First-principles data

Q: What does PBE+D3(BJ) give for monoclinic Mo₃WS₄Se₄ in Pm, #6 (-1% biaxial strain in the (001) plane)?
A: The atomic volume is 18 A^3/atom.

Q: What does SevenNet-0 (machine-learned potential) give for cubic In₄ZnMgO₈ in F4̄3m, #216?
A: The lowest zone-centre optic mode frequency (negative when imaginary) is 70.51 cm⁻¹.

Task: estimate the GFN1-xTB (tight binding) result for B2NAs in P-4m2 (+1% biaxial strain in the (110) plane).
Answer: atomic volume 10 A^3/atom

Task: estimate the DFT-PBEsol result for hexagonal W₅HfN₆ in P6̄m2, #187.
Answer: mass density 15.94 g/cm³, average nearest-neighbour interatomic distance 2.155 Å, lattice parameter along the a axis 2.911 Å, lattice constant c 16.78 Å and mean distance d_avg of the 6 nearest atoms from the W site 2.168 Å

Q: What does DFT (LDA) give for Pb2ZrSnO6 in R3m (+1.6% biaxial strain in the (0001) plane, other dimensions held)?
A: The hole eff. mass (directional harmonic avg.) is 0.919 m_0 and the average in-plane stress (tensile positive) is 5.417 GPa.

Q: What does PET-OMat-S (machine-learned potential) give for rhombohedral TiSiC₂ in R3m, #160 (-1% uniaxial strain along [0001])?
A: The lowest zone-centre optic mode frequency (negative when imaginary) is 152.6 cm⁻¹.

Q: What does MACE-MPA-0 (machine-learned potential) give for rhombohedral V₂BiTaLi₄O₁₂ in R3, #146 (+0.8% biaxial strain in the (0001) plane)?
A: The atomic volume is 11 A^3/atom.

Q: What does PET-OMat-S (machine-learned potential) give for cubic CuI in Fm3̄m, #225 (remark: doubtful: it includes the strain energy of another functional's geometry)?
A: The formation energy from the elements is 0.0 eV atom⁻¹.
Experiment gives CuI (F-43m) a formation enthalpy of -67.8 kJ/mol (298.15 K).

Q: What does MACE-MPA-0 (machine-learned potential) give for LiAgSe in F-43m?
A: The bulk modulus K is 43 GPa.

Q: What does GFN1-xTB (tight binding) give for InGaN2 in P-4m2 (+4.5% uniaxial strain along [001], other dimensions held)?
A: The lowest zone-centre optic mode frequency (negative when imaginary) is 104.7 cm⁻¹.

Task: estimate the r²SCAN+D3(BJ) result for hexagonal MoSeTe in P6̄m2, #187 (-4.5% biaxial strain in the (0001) plane, other dimensions held).
Answer: lowest zone-centre optic mode frequency (negative when imaginary) 31.02 cm⁻¹

Q: What does DFT-PBEsol give for orthorhombic Sn₂SiGeO₈ in Cmmm, #65 (at 2 GPa)?
A: The hole eff. mass (directional harmonic avg.) is 1.347 m_0.